aqueous [Hg(C2O4)(H2O)3], square pyramidal, singlet, ligand bound by 2 carboxyl O; ligand, in any protonation state: oxalate / B3LYP-D4/C-PCM with 12 explicit outer waters / mean length of the Hg–O bonds to the ligand's carboxyl donors 2.308 Å / mean Hg–O(aqua) distance 2.381 Å / number of hydrogen bonds donated to outer-sphere water molecules 6 / hydrogen-bond number N_HB (donor: outer waters, acceptor: solute) 7